Within HISS, Ca2RhNiZn (Imm2, no. 44) (at 6 GPa) is found to have a D(E) averaged from about 0.2 eV below to about 0.2 eV above EF of 0.285 states/eV per atom. Within HSE06, InGaTe (P3m1) (+2% uniaxial strain along [0001], other dimensions held) is found to have a D(E) averaged from about 0.2 eV below to about 0.2 eV above EF of 0.234 states/eV per atom, a ⟨vF⟩ of 7.592 10⁵ m/s, a strain energy per atom of 1.316 meV per atom and a uniaxial normal stress (compression negative) of 0.682 GPa. Pb2CdSnSe4 (R-3m, no. 166) was studied in PET-OMat-S (machine-learned potential), where its elastic modulus C44 equals 24.62 GPa, its Voigt-Reuss-Hill Poisson ratio ν_VRH equals 0.332, its longitudinal sound velocity vl (polycrystalline) equals 3.198 km s⁻¹, its S-wave velocity of the polycrystalline material equals 1.605 km s⁻¹ and its Debye temperature derived from elastic moduli equals 176.9 K. Within SevenNet-0 (machine-learned potential), TaAg2 (Cmcm, no. 63) is found to have a VRH shear modulus G of 34.12 GPa, a polycrystalline Young's modulus (Hill) of 93.70 GPa, a largest normal-mode wavenumber at the simulation cell's Brillouin-zone center of 167.9 1/cm, a Voigt-Reuss-Hill Poisson ratio ν_VRH of 0.373, a longitudinal sound velocity vl (polycrystalline) of 3.712 km s⁻¹ and a S-wave velocity of the polycrystalline material of 1.670 km s⁻¹. Within r²SCAN, Cu4MnSe4 (I-42m, no. 121) (at 8 GPa) is found to have a ΔV/V of -8.968 %. Within rev-vdW-DF2, Ti2IrCu5 (C222) is found to have a D(E) averaged from about 0.2 eV below to about 0.2 eV above EF of 0.569 states/eV per atom. PbCdSn2Te4 (C2/m, no. 12) was studied in PET-OMat-S (machine-learned potential), where its B0 equals 40 GPa. Within r²SCAN+D3(BJ), As2S2Se (R-3m, no. 166) is found to have an E_f of -0.09 eV per atom. Cs2AgRhF6 (Fm-3m, no. 225) was studied in DD-r²SCANH, where its calculated VBM–CBM gap equals 5.79 eV. KLa2NbO6 (C2/m, no. 12) was studied in PBEsol (remark: without LO-TO splitting), where its maximum zone-center phonon frequency (no LO-TO splitting) equals 784 1/cm. Na2ZnSiTe4 (I-4, no. 82) was studied in LDA, where its V/N equals 30.8 Å³ per atom. Sc3GaO (P63/mmc, no. 194) was studied in r²SCAN, where its bulk resistivity at room temperature equals 120.4 uOhm cm. Nb2VMn3 (P4/mmm, no. 123) (+3% biaxial strain in the (110) plane, other dimensions held) was studied in PBEsol, where its D(E) averaged from about 0.2 eV below to about 0.2 eV above EF equals 0.407 states/eV per atom, its strain energy per atom equals 37.66 meV per atom and its avg. in-plane stress (+ = tension) equals 14.30 GPa. Within HISS, ScSn (Cmcm, no. 63) is found to have a calculated VBM–CBM gap of 0.00 eV. HgZn4SeTe4 (Cm, no. 8) (+1.5% biaxial strain in the (001) plane) was studied in HSE06, where its calculated VBM–CBM gap equals 1.32 eV. Within r²SCAN, VRh2Pd (P4/mmm, no. 123) is found to have a ⟨vF⟩ of 3.168 10⁵ m/s, a ħω_p (directional average) of 4.824 eV, a bare in-plane plasma frequency ωp,ab of 4.910 eV, a Drude plasma frequency for light polarized along c of 4.648 eV, a direction-averaged resistivity scaling figure of merit (ρ0λ) of 8.407 10⁻¹⁶ Ω m² and a basal-plane ρλ of 8.217 10⁻¹⁶ Ω m².